AlCoCuTi(110) surface (space group P4mm), film thickness 7.9 Å by RPBE => near-Fermi-level density of states (DOS, window half-width ≈ 0.2 eV) 0.753 states/eV per atom
ordered Mg0.5Zn0.5Se(110) surface (space group P4/mmm), film thickness 8.2 Å by GGA-PBEsol => near-Fermi-level density of states (DOS, window half-width ≈ 0.2 eV) 0.115 states/eV per atom
C3NbTa2(001) surface (space group Immm), film thickness 14.3 Å by GGA-PBE => near-Fermi-level density of states (DOS, window half-width ≈ 0.2 eV) 0.425 states/eV per atom
BCr, (001) thin film, with a thickness of about 7 Å by LDA (remark: doubtful) => near-Fermi-level density of states (DOS, window half-width ≈ 0.2 eV) 1.042 states/eV per atom
CuGaO2 (space group R3m) by rev-vdW-DF2 => near-Fermi-level density of states (DOS, window half-width ≈ 0.2 eV) 0.378 states/eV per atom
MoTaW (space group I4mm) by GGA-PBEsol => near-Fermi-level density of states (DOS, window half-width ≈ 0.2 eV) 0.378 states/eV per atom, ⟨vF⟩ 8.218 10⁵ m/s
MgZr(11-20) surface (space group R-3m), film thickness 9.1 Å by GGA-PBEsol => near-Fermi-level density of states (DOS, window half-width ≈ 0.2 eV) 0.890 states/eV per atom
CoCu(100) surface (space group C2/m), film thickness 16.5 Å by GGA-PBE => near-Fermi-level density of states (DOS, window half-width ≈ 0.2 eV) 0.900 states/eV per atom, spin polarisation of the electronic states near the Fermi level -62.29 %, maximum spin magnetic moment on a single atom 1.698 μB